DFT results

1. ordinary Zn–O bond in the vicinity of the interface of amorphous Al2O3 on amorphous InGaZn4O7, 0.1 Å into the amorphous InGaZn4O7 from interface 2, total charge 0, reaction: Zn-O + H2O → Zn-OH + H-O: HSE06 (remark: one path at one site in one model; the bonds that change differ from those named; an end point may not be fully relaxed; more than one step, with one saddle converged; not checked against measurements) energy of the transition state relative to the neutral site alone and H2O in the gas 1.58 eV
2. O vacancy near the interface of SiO2 on both polar faces of 4H-SiC, 3.1 Å into the amorphous SiO2 from interface 1, the Si face, (0001), of 4H-SiC against SiO2, total charge 0, reaction: Si-Si + H2O → Si-OH + H-Si: RPBE (remark: one path at one site in one model; a route with other bond changes is lower; more than one step, with one saddle converged; not checked against measurements) energy of the transition state relative to the neutral site alone and H2O in the gas 3.64 eV